First-principles data

Cu2ZnNiO5 (P1)
functional: r²SCAN+U
maximum local moment m_max: 1.62 μ_B
net magnetization: 0.00 T
energy of the lowest non-ferromagnetic order relative to the ferromagnetic state: -9 meV per magnetic atom

tetragonal SiS2 (I-42d)
functional: r²SCAN+rVV10
ρ: 2.35 g/cm3
cohesive energy (E_coh): 4.40 eV atom⁻¹
observed: SiS2 (Ibam): cohesive energy 4.21 eV per atom (heats of formation); SiS2 (orthorhombic, Ibam): density 2.02 g/cm³

Co5SiP2 (Pbam, No. 55)
functional: r²SCAN+rVV10
V/N: 11 Å³/atom

IrPt2CoTe6 (P2/m, No. 10), no spin
functional: r²SCAN+rVV10
ρ: 10.01 g/cm3
cohesive energy (E_coh): 4.27 eV atom⁻¹
density of states at the Fermi energy: 0.449 per eV per atom